Simulation summary

zinc-blende MgTe by r²SCAN, without spin-orbit coupling, over all directions -> m_e* 0.20 m_e
Au2Ca5N4 (P4/ncc), carriers: electrons by HSE06 without spin-orbit coupling, over all directions -> m_e* 0.96 m_e